DFT results

Q: What does r2SCAN give for boron trapped by the tungsten vacancy in WN (tungsten mononitride) (Pm-3m) (B coordinated by 3 N, vacancy formation energy included, B from B2H6 releasing H2, removed W referenced to elemental W) (remark: not checked against measurements)?
A: The solution energy without ZPE correction is 3.03 eV and the ZPE-corrected solution energy is 2.73 eV.

Task: estimate the r2SCAN+rVV10 on rev-vdW-DF2 geometries result for an ordered monolayer of the sulfonic acid C12H26O3S (R-SO3H → RSO3* + ½ H2, R = dodecyl) on clean (110) facet of RuAl (Γ = 3.99 molecules nm⁻², 1/cell) (remark: this kind of calculation missed its lab check; r2SCAN+rVV10's magnetism here may be an artefact; such changes were mostly too negative).
Answer: work function shift ΔΦ on coating -2.52 eV

Task: estimate the r2SCAN result for interstitial O in the SiO2/Si(110) interface region (interface 1, 1.7 Å deep in Si, 2 bonded Si neighbours when charged 0, 2 when charged -2) (remark: one site in one model; a metastable level in HSE06; its rebonding leaves an atom further out short of a bond; its depth differs with its charge; the same calculation in HSE06 missed its lab check).
Answer: thermodynamic charge-state transition energy (-1/-2) from the top of the silicon valence band 0.72 eV

Task: estimate the harmonic transition-state theory on optB88-vdW//rev-vdW-DF2 result for the reaction Sc(acac)3* → Sc(CH3C(O)CHC(CH2)O)(acac)2* + H* on Al/Sc-terminated Al3Sc(111) precovered with 6.9 H per nm² (2.03 nm² cell, acac: acetylacetonate) (remark: the same calculation in rev-vdW-DF2 missed its lab check on clean surfaces' barriers; the search may have missed a lower arrangement of the layer; any barrier to entering the layer is left out; may be too fast, as any rise to the separated fragments isn't counted).
Answer: log10 of the reactive sticking coefficient at 300 °C, neglecting site blocking by the layer 0.0

Q: What does PBE0-D3(BJ)/SMD//B3LYP-D4 give for the aqueous cleavage of the Si-H bond of SiH(NH2)2-H (a cluster model of hydrogen-rich nitride or polysilazane) by HF (3 further explicit waters, etchant at 1 mol/L, associative path) (remark: this method missed its lab check; the change with temperature is unreliable; probably overstates the barrier, as another protonated group would leave first)?
A: The log10 of the pseudo-first-order Eyring rate constant per bond in s⁻¹ at 80 °C and 1 mol/L etchant is 0.9.

Task: estimate the PBEsol (partly with r2SCAN force constants) + T-matrix and Boltzmann transport result for an interstitial Au atom in wurtzite aluminum nitride (P6_3mc) (defects of charge +1 at 1×10²⁰ cm⁻³, 300 K, single-mode relaxation time approximation, no scattering by free electrons or holes) (remark: the same calculation in r2SCAN missed its lab check on dopants that give free carriers; the defect's scattering is probably a little low; rough, as an atom is too loosely held to be harmonic).
Answer: vibrational frequency below which modes carry 50% of the phonon heat flux 6.5 THz and MFP at the 50% point of the phonon thermal conductivity accumulation function 38 nm

Task: estimate the RPBE on r2SCAN+rVV10 geometries result for a wurtzite ZnO(0001) capacitor with Hf(0001) electrodes under short-circuit boundary conditions (thickness 8 cation planes, hcp Hf electrodes strained to the film's lattice, monodomain) (remark: the same calculation in r2SCAN+rVV10 missed its lab check; an interface reacted; sensitive to the k-mesh; a band edge is near the Fermi level in r2SCAN+rVV10, so carriers may spill into the film; includes any change in the interface's bonding).
Answer: change in electron Schottky barrier height on polarization reversal (P away from minus toward the electrode) -0.20 eV

Q: What does HSE06 give for Sn at the Se position in ordered ZnSe0.25S0.75 (P-43m) (ordered phase of the alloy)?
A: The distance between Sn and its nearest neighbor Zn in the -1 charge state is 2.50 Å, the Sn off-site displacement, q = -1 is 0.01 Å, the distance between Sn and its nearest neighbor Zn in the -2 charge state is 2.45 Å and the Sn off-site displacement, q = -2 is 0.02 Å.

Q: What does r2SCAN give for O interstitial near the amorphous HfO2/amorphous In2O3 interface (a-In2O3 side, 6.8 Å from interface 1, nearest neighbors 1 In and 2 O (q = +2), 4 In (q = -2)) (remark: one site in one model; the glass itself may hold the carrier; the defect moves or rebonds away from this site; its depth differs with its charge; the same calculation in HSE06 missed its lab check)?
A: The thermodynamic charge-state transition energy (+2/0) measured from the valence band top of amorphous In2O3 is 0.68 eV.

Task: estimate the r2SCAN molecular dynamics result for the recoil ejection of Mg from the surface of MgO(100), initially bare, with O swapped for 2 Cl at 5.7 nm⁻² (single trajectory, Mg bonded to 6 Cl atoms of the slab and 1.42 Å lower than the highest atom, given 11.52 eV of kinetic energy along the outward normal, 1.41 nm² supercell, T = 0 K).
Answer: peak restoring force on Mg 3.59 eV/Å, height gained by the magnesium atom at the force maximum 2.76 Å, emission angle with respect to the normal at the moment the magnesium escapes the surface 13 degrees, in-plane E_k of the Mg recoil as it escapes the surface 0.04 eV, total kinetic energy of the slab atoms at the moment the Mg comes clear 1.02 eV and largest slab-atom displacement at the moment the ejected Mg comes clear 1.32 Å

Task: estimate the harmonic transition-state theory on optB88-vdW//rev-vdW-DF2 result for the reaction Rh(acac)(cod)* → Rh(cyclo[CCH2CH2CHCHCH2CH2CH])(acac)* + H* on Rh(211) precovered with 5.6 CH3 per nm² (1.78 nm² cell, acac: acetylacetonate, cod: 1,5-cyclooctadiene) (remark: the same calculation in rev-vdW-DF2 missed its lab check on clean surfaces' barriers; may be too fast, as any rise to the separated fragments isn't counted).
Answer: log10 of the rate constant of the forward reaction in s⁻¹ at 200 °C 9.3, log10 of the rate constant of the forward reaction in s⁻¹ at 300 °C 9.9, log10 of the rate constant of the forward reaction in s⁻¹ at 400 °C 10.3 and log10 of the reactive sticking coefficient at 300 °C, neglecting site blocking by the layer -0.3

Q: What does HSE06 on r2SCAN geometries give for an O atom (bonded to 1 In, 1 Ga and 1 Zn; 3.04 Å from the defect) at an O vacancy with one H 4.2 Å away (charge -1; as H on metal; the missing O was bonded to 2 In, 1 Ga and 1 Zn; the metals nearest to the vacant site are In at 1.6 Å, In at 2.0 Å, Zn at 2.2 Å, Ga at 3.3 Å and Ga at 3.4 Å) in a-InGaZnO4 (remark: such values missed their lab check; a learned potential made the glass; metals trap two of the electrons, and in HSE06 such forms are almost never as stable as charge +1)?
A: The ¹⁷O quadrupolar coupling constant C_Q is 4.31 MHz.

Task: estimate the HSE06-D3(BJ)//r2SCAN+rVV10 result for the reaction O-Zr(NMe2)3* → O-ZrH(NMe2)2* + MeN=CH2 (β-hydride elimination; following O-H* + Zr(NMe2)4 → O-Zr(NMe2)3* + HNMe2; the grafted Zr is bonded to two O of the surface) on hydroxylated monoclinic ZrO2(-111) surface bearing 4.5 bridging OH per nm² (1.33 nm² supercell) (remark: not checked against measurements).
Answer: reaction energy ΔE with the products at infinite separation 2.54 eV, reaction energy to the separated products, at the best site found 2.26 eV, reaction energy to the adsorbed products, before desorption 1.73 eV and ΔE_des (gaseous product) 0.80 eV

Task: estimate the RPBE on rescaled r2SCAN geometries result for an unsupported (001) film with a thickness of 1.11 nm, made of NiSi (nickel monosilicide) (Pnma) (atomic layers: 16, termination: Si on Ni (both surfaces), as-cut outer layer spacing: 0.59 Å, adsorbate: F (ordered, top surface), coverage: 5.9 atoms/nm², temperature: 300 K, current direction: [100]) (remark: not checked against measurements).
Answer: Sharvin conductance per unit width with E_F shifted by -0.2 eV 5.43 G₀/nm, Sharvin conductance per unit width with E_F shifted by -0.1 eV 5.99 G₀/nm, Sharvin conductance per unit width with E_F shifted by +0.1 eV 6.62 G₀/nm and Sharvin conductance per unit width with E_F shifted by +0.2 eV 6.47 G₀/nm

Q: What does transition-state theory on RPBE//r2SCAN+rVV10 give for the reaction O-AlBr2* + H2O → O-AlBr(OH)* + HBr (co-reactant's ligand exchange; following O-H* + AlBr3 → O-AlBr2* + HBr; the grafted Al is bonded to one O and two OH of the surface) on hydroxylated (0001) surface of α-Al2O3 with a bridging OH density of 15.3 nm⁻² (1.37 nm² surface cell) (remark: r2SCAN+rVV10 missed its lab check on barriers; a lower path may exist; the products lie above the transition state; the saddle may be that of another motion)?
A: The log10 k (s⁻¹) for barrier crossing from the adsorbed state, 300 °C is 11.2.

Task: estimate the HISS result for a gallium vacancy near the interface of Al2SiO5 with the (0001) surface of GaN (d = 0.8 Å from interface 1 into GaN, (0001) Ga-face of GaN abutting Al2SiO5, NN: 3 N + 1 O) (remark: one site in one model; the defect moves or rebonds away from this site; includes a wider rearrangement of the stack; not converged with the cell's size; the same calculation in HSE06 missed its lab check).
Answer: Fermi level position above the GaN VBM where the stable charge state changes between +4 and +3 0.60 eV and Fermi level position above the GaN VBM where the stable charge state changes between +3 and +1 1.69 eV

Task: estimate the rev-vdW-DF2 result for the surface reaction TaI5* → TaI4* + I* on aluminum-terminated Al3Ta(110) precovered with 7.2 CH3/nm² (surface cell area 1.4 nm²) (remark: this method missed its lab check on clean surfaces' barriers; the layer has a lower arrangement that the search missed; the layer rearranges into a higher form than its reference, and a lower one may exist; only an estimate, as no saddle converged).
Answer: forward barrier E_a,fwd, referenced to the adsorbed reactant 0.22 eV

Task: estimate the r2SCAN result for an O atom (bonded to 3 In and 1 Ga; 2.41 Å from the defect) at an O vacancy holding one H (charge +1; as H on metal; the missing O was bonded to 3 In and 1 Ga; nearest metals Ga at 1.9 Å, In at 2.1 Å, In at 2.3 Å, In at 2.7 Å and In at 3.6 Å) in amorphous indium-gallium oxide (1:2 In:Ga) (remark: such values missed their lab check; a learned potential made the glass).
Answer: ¹⁷O quadrupolar coupling constant C_Q -1.77 MHz and η_Q 0.86

Task: estimate the LC-ωPBE-D3(BJ)/SMD//B3LYP-D4 result for the cleavage of the Ge–Ge bond in Ge(GeH3)(OH)2-GeH3 (Ge cluster model) by HF in aqueous solution (direct mechanism with no adduct intermediate, 2 additional explicit waters, etchant concentration 1 mol/L) (remark: this method missed its lab check; ωB97M-V's barriers for Ge and SiGe are far above those from measured etch rates).
Answer: maximum Gibbs energy rise from the reactants or any minimum to a later transition state at 25 °C 157.1 kJ mol⁻¹ and log10 of the pseudo-first-order Eyring rate constant per bond in s⁻¹ at 25 °C and 1 mol/L etchant -14.7

Task: estimate the HSE06 on r2SCAN geometries result for an O atom (bonded to 1 In and 3 Ga; 3.63 Å from the defect) at interstitial H (charge -1; as a hydroxyl; nearest metals Ga at 2.3 Å, Ga at 2.6 Å, In at 2.7 Å, Ga at 2.8 Å and Ga at 3.1 Å) in amorphous In-Ga oxide (In:Ga = 1:5) (remark: such values missed their lab check; a learned potential made the glass; metals trap two of the electrons, and in HSE06 such forms are almost never as stable as charge +1).
Answer: ¹⁷O quadrupolar coupling constant C_Q 3.25 MHz

Task: estimate the RPBE result for an adsorbed titanium cluster of 3 atoms on clean NiAl(110) (lowest-energy structure found, unreacted with the surface) (remark: the same calculation in r2SCAN+rVV10 missed its lab check).
Answer: energy gain per atom on clustering of isolated adatoms (positive if clustering is favourable) 0.38 eV, energy to remove one atom from the cluster as an isolated adatom 0.88 eV, excess energy per atom relative to the bulk metal 0.84 eV and mean adsorption energy per atom relative to free atoms (positive = exothermic) 3.97 eV

Task: estimate the DD-PBE0 on r2SCAN geometries result for amorphous LaAlO3 with one added Rh atom (q = -1 e, Fermi level in mid-gap, arithmetic mean over the global-minimum sites of the cells) (remark: not checked against measurements; a learned potential made the glass).
Answer: solution energy with a gas-phase Rh atom as reference -1.13 eV

Task: estimate the r2SCAN on HSE06 geometries result for substitutional In adjacent to an interstitial Ni atom in diamond cubic silicon (Fd-3m) (charge 0, spin 1/2, about Cs symmetry, nucleus: Si with 4 Si at 2.33 to 2.36 Å, 4.47 Å from the atom with the most spin, mean of 2 alike) (remark: the isotropic part lacks core polarization).
Answer: ²⁹Si isotropic hyperfine coupling constant -17.6 MHz and anisotropic ²⁹Si hyperfine constant b (A∥ = a + 2b) -3.40 MHz

Q: What does RPBE on rescaled r2SCAN geometries give for cleavage along the (01-12) plane of Sb (antimony) (R-3m) (A7 lattice, split between adjacent planes of atoms spaced 2.92 Å apart) (remark: not checked against measurements)?
A: The rigid decohesion energy (sum over both surfaces, no relaxation) is 0.692 J/m^2 and the ideal cleavage strength (rigid separation, estimated at the opening where the r2SCAN stress peaks) is 5.79 GPa.